Computed values

monoclinic HfO2, H_i–Al_Hf pair, net spin 1 μB at charge -1 and 0 μB at charge -2, in a metastable form at charge -1; HSE06 (remark: one charge is never the lowest (negative U); it has rearranged away from the named sites; such energies were too low in their lab check); vertical emission energy if radiative (electron capture at charge -1) 1.01 eV; vertical photoionization energy (electron release from charge -2) 4.60 eV
α-quartz SiO2 in P3221, Pd on Si's site, net spin 1 μB at charge -1 and 0 μB at charge -2, in a metastable form at charge -1; HISS (remark: a lower state was found; such values missed their lab check); vertical emission energy if radiative (electron capture at charge -1) 2.16 eV; vertical photoionization energy (electron release from charge -2) 4.67 eV; vertical emission energy if radiative (hole capture at charge -2) 4.30 eV; vertical photoionization energy (hole release from charge -1) 6.81 eV
beta-Si3N4 in P63/m, Ti_i, net spin 2 μB at charge 0 and 1 μB at charge -1, in a metastable form at charge 0; DD-r2SCAN (remark: one charge is never the lowest (negative U); such values missed their lab check); vertical emission energy if radiative (electron capture at charge 0) 1.74 eV; vertical photoionization energy (electron release from charge -1) 3.63 eV; vertical emission energy if radiative (hole capture at charge -1) 3.32 eV; vertical photoionization energy (hole release from charge 0) 5.21 eV